| compound | space group | system | theory | remark | result | expt. |
|---|---|---|---|---|---|---|
| GaSb | R-3m | (11-20) surface, 8.7 Å film | HSE12s | - | E_vac − E_CBM 4.07 eV | GaSb (F-43m): electron affinity = 4.06 eV (approximate value) |
| LaNiN | P42/mmc | Pd substituting for Ni, 12.5% Pd | HSE06 | - | average DOS within approximately ±0.4 eV of the Fermi level 0.171 states/eV per atom | - |
| geikielite (MgTiO3) | R-3 | Cr substituting for Ti, 1 in 8 | r2SCAN+rVV10 | doubtful | calculated maximum gap around the Fermi energy 1.245 eV | undoped MgTiO3 (R-3): band gap = 3.7 eV (298 K) |
| monoclinic Co2 Ni3 Pt1 Si6 | #6 | - | BEEF-vdW | - | average DOS within approximately ±0.4 eV of the Fermi level 0.291 states/eV per atom; mixing energy relative to CoNi2Si3 and CoPt2Si3 in the P21/m structure 11.39 meV per atom | - |
| tetragonal Cu2 Zn1 Zr2 | #127 | neutral vacant zinc site, relative to the pure elements, supercell of 30 atoms | SevenNet-l3i5 (machine-learned potential) | - | formation energy 2.02 eV | - |
| trigonal S6 Se4 Sn3 Ti2 | #156 | - | HSE06+D3(BJ) | - | calculated maximum gap around the Fermi energy 0.812 eV; calculated HOMO-LUMO gap 0.812 eV | - |
| TiN (titanium(III) nitride) | - | - | M11-L | - | average DOS within approximately ±0.4 eV of the Fermi level 0.466 states/eV per atom | - |
| monoclinic As3 Bi2 La8 P1 Te2 | #12 | - | PET-OMAD-S (machine-learned potential) | - | formation enthalpy -1.31 eV atom⁻¹ | - |
| monoclinic La2 Na1 Te4 Tl1 | #10 | cadmium substituting for thallium, on 1 of 4 sublattice sites | r2SCAN | doubtful | net spin magnetization integrated over the cell 1 μB | - |
| Zr2CoS4 | Cm | P substituting for S (site 4 of 4), 5% P | PBEsol+DMFT | - | largest lasting magnetic moment of any d shell in the paramagnetic regime 1.280 μB; instantaneous d-shell moment (maximum over sites) 1.724 μB | - |
| trigonal C1 Hf1 W1 | #157 | neutral vacant carbon site (site 2 of 2), 27-atom host supercell | r2SCAN | - | average DOS within approximately ±0.4 eV of the Fermi level 0.504 states/eV per atom | - |
| cubic Ag1 Mg1 Pt1 Zr1 | #216 | titanium substituting for zirconium, on 1 of 8 sublattice sites | r2SCAN+SOC | - | average DOS within approximately ±0.4 eV of the Fermi level 0.603 states/eV per atom | - |
| rhombohedral Bi2 Ca1 O6 Ti1 | #146 | hafnium substituting for bismuth (3-fold site), on 1 of 6 sublattice sites | r2SCAN+rVV10 | - | net spin magnetization integrated over the cell 1 μB; maximum atom-resolved spin moment 0.528 μB | - |
| KCuH2 | I-42d | Mg substituting for Cu, 1 in 8 | MS1 | - | energy of substitution 1.20 eV | - |
| L12 Fe3Ni | #221 | (1 1 1) face, 6.0-Å-thick slab | WC | - | average DOS within approximately ±0.2 eV of the Fermi level 1.213 states/eV per atom; spin polarisation of the electronic states near the Fermi level -46.89 %; maximum atom-resolved spin moment 2.604 μB | - |
| Ba2CuO4 | I4/mmm | - | mBEEF | - | calculated band gap 0.00 eV | - |